HSE06 ΔSCF on r2SCAN geometries run on amorphous Ga2O3, Ga atom (with a share of the trapped electrons; neighbours O at 1.89, 1.89 and 1.93 Å; nearest metal Ga at 2.54 Å; 4.1 Å from the defect) at interstitial H (charge -1; as a hydroxyl; nearest metals Ga at 2.4 Å, Ga at 2.5 Å, Ga at 2.7 Å, Ga at 2.7 Å and Ga at 2.8 Å) (remark: not checked against measurements; a learned potential made the glass; metals trap two of the electrons; without the cell's charged background, about 0.2 eV higher per unit of positive charge) finished: EB(Ga 2p) − ⟨EB(Ga 2p, defect-free film)⟩ = -1.06 eV
LAK ΔSCF on r2SCAN geometries run on amorphous 1:4:1 indium-gallium-zinc oxide, Ga atom (neighbours O at 1.82, 1.86, 1.91 and 1.94 Å; nearest metal Ga at 3.03 Å; 3.27 Å from the defect) at interstitial H (charge +1; as a hydroxyl; nearest metals Ga at 2.4 Å, Ga at 2.4 Å, Ga at 2.8 Å, Zn at 2.9 Å and Ga at 3.0 Å) (remark: not checked against measurements; a learned potential made the glass; without the cell's charged background, about 0.2 eV higher per unit of positive charge) finished: EB(Ga 2p) − ⟨EB(Ga 2p, defect-free film)⟩ = 0.67 eV
r2SCAN ΔSCF run on amorphous 1:1:2 indium-gallium-zinc oxide, Ga atom (neighbours O at 1.86, 1.90, 1.94, 2.05 and 2.07 Å; nearest metal Ga at 2.77 Å; 2.53 Å from the defect) at interstitial H (charge +1; as a hydroxyl; nearest metals Ga at 2.5 Å, In at 2.6 Å, In at 2.7 Å, Ga at 2.9 Å and Zn at 3.0 Å) (remark: not checked against measurements; a learned potential made the glass; without the cell's charged background, about 0.2 eV higher per unit of positive charge) finished: EB(Ga 2p) − ⟨EB(Ga 2p, defect-free film)⟩ = 0.28 eV
LAK ΔSCF on r2SCAN geometries run on amorphous 3:2:1 indium-gallium-zinc oxide, Ga atom (neighbours O at 1.83, 1.84, 2.06 and 2.30 Å; H at 1.59 Å; nearest metal Zn at 3.00 Å; 1.59 Å from the defect) at an O vacancy holding one H (charge -1; as H on metal; the missing O was bonded to 2 In and 2 Ga; nearest metals Ga at 1.6 Å, In at 2.1 Å, Ga at 2.2 Å, In at 2.8 Å and Zn at 3.4 Å) (remark: not checked against measurements; a learned potential made the glass; it may ionize in a larger cell; metals trap two of the electrons, and in HSE06 such forms are almost never as stable as charge +1; without the cell's charged background, about 0.2 eV higher per unit of positive charge) finished: EB(Ga 2p) − ⟨EB(Ga 2p, defect-free film)⟩ = -0.46 eV
PBEsol ΔSCF on HSE06 geometries run on Al2O3 on GaN(0001), Ga atom (bonded to 4 N at 1.91 to 2.05 Å; 3.2 Å from the defect's centre; 4.3 Å into the GaN from the interface at the N face (000-1) of GaN) at a Ga vacancy (charge +3; 4.2 Å into the GaN from the interface at the N face (000-1) of GaN) in a stack (remark: atoms' shifts narrowly missed their lab check; one small model of the interface; the glass has partly ordered; atoms move off their sites; not converged with the cell's size) finished: ΔBE (Ga 2p, same atom, with defect minus without) = 0.77 eV, Ga 2p binding-energy shift excluding final-state screening, vs. the same atom with no defect = 0.85 eV
HSE06 ΔSCF on r2SCAN geometries run on amorphous 2:3:1 indium-gallium-zinc oxide, Ga atom (neighbours O at 1.83, 1.84 and 1.88 Å; H at 1.62 Å; nearest metal Ga at 3.02 Å; 1.62 Å from the defect) at an O vacancy holding one H (charge +1; as H on metal; the missing O was bonded to 1 In and 2 Ga; nearest metals Ga at 1.8 Å, In at 1.9 Å, Ga at 2.8 Å, Ga at 3.3 Å and Ga at 3.4 Å) (remark: not checked against measurements; a learned potential made the glass; without the cell's charged background, about 0.2 eV higher per unit of positive charge) finished: EB(Ga 2p) − ⟨EB(Ga 2p, defect-free film)⟩ = 0.42 eV
HSE06 ΔSCF on r2SCAN geometries run on amorphous Ga-Zn oxide (Ga:Zn = 5:1), Ga atom (with a share of the trapped electrons; neighbours O at 1.86, 1.87 and 1.94 Å; nearest metal Ga at 2.41 Å; 3.94 Å from the defect) at interstitial H (charge -1; as a hydroxyl; nearest metals Ga at 2.4 Å, Ga at 2.5 Å, Ga at 2.6 Å, Ga at 3.1 Å and Ga at 3.2 Å) (remark: not checked against measurements; a learned potential made the glass; metals trap two of the electrons; includes a lasting rearrangement of the glass; without the cell's charged background, about 0.2 eV higher per unit of positive charge) finished: EB(Ga 2p) − ⟨EB(Ga 2p, defect-free film)⟩ = -0.35 eV
HSE06 ΔSCF on r2SCAN geometries run on amorphous InGaZnO4 cooled from the melt at 3 K/ps, Ga atom (with a share of the trapped electrons; neighbours O at 1.85, 1.90 and 1.90 Å; nearest metal Zn at 2.71 Å; 1.59 Å from the defect) at an O vacancy (charge 0; the missing O was bonded to 1 In, 1 Ga and 1 Zn; nearest metals Ga at 1.6 Å, Zn at 1.6 Å, In at 1.9 Å, Ga at 3.5 Å and Ga at 3.6 Å) (remark: not checked against measurements; a learned potential made the glass) finished: EB(Ga 2p) − ⟨EB(Ga 2p, defect-free film)⟩ = -0.11 eV
r2SCAN ΔSCF run on wurtzite GaN [P6_3mc], H_i–Sc_Ga center, charge -1, atom: Ga with 1 H at 1.85 Å and 4 N at 1.95 to 2.02 Å, 1.9 Å from the defect (remark: such values missed their lab check, which had only other elements) finished: Ga 2p core-level shift relative to the perfect crystal = -0.71 eV, initial-state contribution to the Ga 2p core-level shift relative to the perfect crystal = -0.68 eV, core-hole screening component of the gallium 2p XPS chemical shift vs. the defect-free crystal = -0.03 eV
PBEsol ΔSCF on HSE06 geometries run on a-HfO2-coated a-InGaZn4O7, Ga atom (bonded to 3 O at 1.81 to 2.21 Å and 1 N at 1.83 Å; bonded to the added N; 0.2 Å into the amorphous InGaZn4O7 from the interface) at an O vacancy with 2 N in place of 2 O beside it (charge +6; 1.3 Å into the amorphous InGaZn4O7 from the interface) in a stack (remark: atoms' shifts narrowly missed their lab check; one small model of the interface; includes a wider rearrangement of the stack; an unsure alignment; atoms move off their sites; the defect has rebonded away from its first site) finished: ΔBE (Ga 2p, same atom, with defect minus without) = 0.77 eV, Ga 2p binding-energy shift excluding final-state screening, vs. the same atom with no defect = 1.25 eV, final-state (screening) contribution to the Ga 2p binding energy shift relative to the same atom in the defect-free structure = -0.48 eV
HSE06 ΔSCF run on SiO2/GaN (polar faces), Ga atom (bonded to 2 N at 1.89 to 1.95 Å and 2 O at 1.96 to 2.00 Å; 2.0 Å from the defect's centre; 0.8 Å into the GaN from the interface at the Ga face (0001) of GaN) at an N vacancy (charge +1; 1.3 Å into the GaN from the interface at the Ga face (0001) of GaN) in a stack (remark: atoms' shifts narrowly missed their lab check; one small model of the interface; atoms move off their sites) finished: ΔBE (Ga 2p, same atom, with defect minus without) = 0.81 eV
HSE06 ΔSCF on r2SCAN geometries run on 4H-SiC [P6_3mc], S_C–Ga_Si center, 4H polytype, charge +1, on the Si site with 4 C at 1.89 to 1.90 Å and the C site with 4 Si at 1.89 Å, atom: Ga with 3 C at 1.94 to 1.95 Å and 1 S at 2.27 Å, part of the defect (remark: such values missed their lab check, which had only other elements) finished: Ga 2p core-level shift with respect to Ga_Si in the -1 charge state = 1.41 eV
HSE06 ΔSCF on r2SCAN geometries run on amorphous Ga-Zn oxide (Ga:Zn = 1:1), Ga atom (neighbours O at 1.78, 1.82 and 1.85 Å; H at 1.66 Å; nearest metal Zn at 2.75 Å; 1.66 Å from the defect) at an O vacancy holding one H (charge +1; as H on metal; the missing O was bonded to 2 Ga and 1 Zn; nearest metals Ga at 1.8 Å, Ga at 1.9 Å, Zn at 2.6 Å, Zn at 2.9 Å and Ga at 3.3 Å) (remark: not checked against measurements; a learned potential made the glass; without the cell's charged background, about 0.2 eV higher per unit of positive charge) finished: EB(Ga 2p) − ⟨EB(Ga 2p, defect-free film)⟩ = -0.17 eV
PBEsol ΔSCF on r2SCAN geometries run on zinc-blende GaP [F-43m], H_i–N_P center, charge +1, atom: Ga with 1 N at 2.06 Å and 3 P at 2.35 to 2.40 Å, 2.1 Å from the defect (remark: such values missed their lab check, which had only other elements; one k-point can split like atoms by about 0.3 eV) finished: Ga 2p core-level shift relative to the perfect crystal = 0.49 eV
HSE06 ΔSCF on r2SCAN geometries run on amorphous 2:1:2 indium-gallium-zinc oxide, Ga atom (neighbours O at 1.82, 1.83 and 1.86 Å; H at 1.63 Å; nearest metal Zn at 2.96 Å; 1.63 Å from the defect) at an O vacancy holding two H (charge 0; as two H on metals; the missing O was bonded to 1 In, 1 Ga and 1 Zn; nearest metals Ga at 1.7 Å, Zn at 2.1 Å, In at 2.2 Å, Zn at 3.4 Å and Ga at 3.5 Å) (remark: not checked against measurements; a learned potential made the glass) finished: EB(Ga 2p) − ⟨EB(Ga 2p, defect-free film)⟩ = 0.44 eV
r2SCAN ΔSCF run on non-crystalline In-Ga oxide of metal composition In:Ga = 2:1, Ga atom (with a share of the trapped electrons; neighbours O at 1.90, 1.97 and 2.02 Å; nearest metal In at 3.17 Å; 1.74 Å from the defect) at an O vacancy (charge 0; the missing O was bonded to 1 In and 2 Ga; nearest metals Ga at 1.7 Å, Ga at 2.0 Å, In at 2.4 Å, In at 2.9 Å and Ga at 3.7 Å) (remark: not checked against measurements; a learned potential made the glass; it may ionize in a larger cell) finished: EB(Ga 2p) − ⟨EB(Ga 2p, defect-free film)⟩ = -0.87 eV
r2SCAN ΔSCF run on zinc-blende GaAs [F-43m], Si_Ga–S_As center, charge 0, atom: Ga with 1 S at 2.35 Å and 3 As at 2.43 to 2.45 Å, 2.3 Å from the defect (remark: such values missed their lab check, which had only other elements; one k-point can split like atoms by about 0.3 eV) finished: Ga 2p core-level shift relative to the perfect crystal = 0.23 eV, initial-state contribution to the Ga 2p core-level shift relative to the perfect crystal = 0.17 eV, core-hole screening component of the gallium 2p XPS chemical shift vs. the defect-free crystal = 0.06 eV
HSE06 ΔSCF on r2SCAN geometries run on non-crystalline Ga-Zn oxide of metal composition Ga:Zn = 2:1, Ga atom (neighbours O at 1.79, 1.84, 1.86 and 1.92 Å; nearest metal Ga at 2.86 Å; 3.55 Å from the defect) at an O vacancy (charge +2; the missing O was bonded to 3 Ga; nearest metals Ga at 2.0 Å, Ga at 2.5 Å, Ga at 3.1 Å, Ga at 3.5 Å and Ga at 3.5 Å) (remark: not checked against measurements; a learned potential made the glass; without the cell's charged background, about 0.2 eV higher per unit of positive charge) finished: EB(Ga 2p) − ⟨EB(Ga 2p, defect-free film)⟩ = 0.09 eV
r2SCAN ΔSCF run on non-crystalline In-Ga oxide of metal composition In:Ga = 1:5, Ga atom (with a share of the trapped electrons; neighbours O at 1.88, 1.92 and 1.97 Å; nearest metal In at 2.64 Å; 1.49 Å from the defect) at an O vacancy (charge 0; the missing O was bonded to 1 In and 2 Ga; nearest metals In at 1.4 Å, Ga at 1.5 Å, Ga at 2.5 Å, In at 3.4 Å and Ga at 3.6 Å) (remark: not checked against measurements; a learned potential made the glass) finished: EB(Ga 2p) − ⟨EB(Ga 2p, defect-free film)⟩ = 0.03 eV
HSE06 ΔSCF run on Al2O3 on Al0.25Ga0.75N(0001), Ga atom (bonded to 3 N at 1.97 to 2.02 Å; 1.9 Å from the defect's centre; 3.4 Å into the Al0.25Ga0.75N from the interface at the Ga face (0001) of Al0.25Ga0.75N) at an N vacancy (charge 0; spin moment 1 μB; 4.0 Å into the Al0.25Ga0.75N from the interface at the Ga face (0001) of Al0.25Ga0.75N) in a stack (remark: atoms' shifts narrowly missed their lab check; one small model of the interface; the glass has partly ordered; the mean of any spin-split line) finished: ΔBE (Ga 2p, same atom, with defect minus without) = -0.39 eV
r2SCAN ΔSCF on HSE06 geometries run on a-Al2O3-coated a-In3GaZn2O8, Ga atom (bonded to 1 N at 1.91 Å and 4 O at 1.93 to 2.11 Å; bonded to the added N; 0.9 Å into the amorphous In3GaZn2O8 from the interface) at an O vacancy with added N (charge -1; 0.1 Å into the amorphous In3GaZn2O8 from the interface) in a stack (remark: atoms' shifts narrowly missed their lab check; one small model of the interface) finished: ΔBE (Ga 2p, same atom, with defect minus without) = -0.55 eV
LAK ΔSCF on r2SCAN geometries run on amorphous In-Ga-Zn oxide (In:Ga:Zn = 1:1:4), Ga atom (neighbours O at 1.79, 1.83, 1.84 and 1.94 Å; nearest metal In at 3.04 Å), defect-free, quenched sample 6 (remark: not checked against measurements; a learned potential made the glass) finished: EB(Ga 2p) − ⟨EB(Ga 2p, defect-free film)⟩ = 0.18 eV
r2SCAN ΔSCF on HSE06 geometries run on Si3N4/GaN (polar faces), Ga atom (bonded to 3 N at 1.94 to 1.97 Å; 1.9 Å from the defect's centre; 4.0 Å into the GaN from the interface at the N face (000-1) of GaN) at an N vacancy (charge +1; 3.3 Å into the GaN from the interface at the N face (000-1) of GaN) in a stack (remark: atoms' shifts narrowly missed their lab check; one small model of the interface) finished: Ga 2p binding energy minus its average over interior sites of the GaN without the defect = 0.44 eV
r2SCAN ΔSCF run on amorphous In-Ga oxide (In:Ga = 1:2), Ga atom (with a share of the trapped electrons; neighbours O at 1.92, 1.94, 2.00 and 2.04 Å; nearest metal Ga at 2.49 Å; 3.25 Å from the defect) at interstitial H (charge -1; as a hydroxyl; nearest metals Ga at 2.4 Å, In at 2.6 Å, Ga at 2.7 Å, Ga at 2.8 Å and Ga at 3.1 Å) (remark: not checked against measurements; a learned potential made the glass; metals trap two of the electrons, and in HSE06 such forms are almost never as stable as charge +1; includes a lasting rearrangement of the glass; without the cell's charged background, about 0.2 eV higher per unit of positive charge) finished: EB(Ga 2p) − ⟨EB(Ga 2p, defect-free film)⟩ = -0.25 eV